Calculated properties

[r2SCAN meta-GGA] Ta10MoW in C2/m, -0.75% biaxial strain in the (001) plane: longest Mo–neighbour distance in the first coordination sphere = 2.833 Å, εzz (z normal to the (001) plane) = 0.836 %
[r2SCAN meta-GGA] Nb5VMo2 in C2, -1.5% uniaxial strain along [100]: longest Mo–neighbour distance in the first coordination sphere = 3.330 Å, mean transverse normal strain = 0.678 %
[r2SCAN meta-GGA] MoPt₂ in #71, under uniaxial strain of -1.5% in the [100] direction: longest Mo–neighbour distance in the first coordination sphere = 2.797 Å, mean transverse normal strain = 0.411 %
[r2SCAN meta-GGA] V₂MoO₈ in #35, under uniaxial strain of +1% in the [100] direction: longest Mo–neighbour distance in the first coordination sphere = 1.899 Å, mean transverse normal strain = -0.444 %
[rVV10] SnMoS₄ in #8, ε_biax = +3% in the (100) plane: longest Mo–neighbour distance in the first coordination sphere = 2.537 Å, εzz (z normal to the (100) plane) = -1.801 %
[r²SCAN+rVV10] WMo₃Te₈ in #44, ε_biax = +1.5% in the (010) plane: longest Mo–neighbour distance in the first coordination sphere = 2.734 Å, εzz (z normal to the (010) plane) = -0.691 %